Computed values

With r2SCAN+rVV10, we obtain for PdSr$_2$ (space group #166) a B$_0$ of 19 GPa. With r2SCAN meta-GGA, we obtain for InV$_2$C (space group #194) a B$_0$ of 167 GPa. With r2SCAN+rVV10, we obtain for CdSrBaTe$_3$ (space group #62) a B$_0$ of 34 GPa. With r2SCAN meta-GGA, we obtain for TaZr$_5$C$_6$ (space group #164) a B$_0$ of 247 GPa. With r2SCAN+rVV10, we obtain for MgCdS2 (space group Pna21) a B$_0$ of 62 GPa. With DFT (PBEsol), we obtain for Na2PtCuAl4Ge2 (space group I4/mmm) a B$_0$ of 56 GPa. Calculations on Ag$_2$GeTeS$_2$ (space group #44) with r2SCAN+rVV10 yield a B$_0$ of 56 GPa. With r2SCAN meta-GGA, we obtain for Zn$_3$Tc$_{11}$W$_9$Si$_{37}$ (space group #99) a B$_0$ of 224 GPa. Calculations on MgSb$_2$O$_5$ (space group #2) with r2SCAN meta-GGA yield a B$_0$ of 29 GPa. With DFT (PBEsol), we obtain for Rh$_2$Sc$_4$Sr$_3$Ba$_2$Si$_2$O$_{10}$ (space group #139) a B$_0$ of 110 GPa. With r2SCAN+rVV10, we obtain for Sm4(HO2)(SeO3)4(OH)3·4H2O (space group P1) a B$_0$ of 54 GPa. With r2SCAN meta-GGA, we obtain for ScPa$_2$KP$_4$ (space group #166) a B$_0$ of 70 GPa.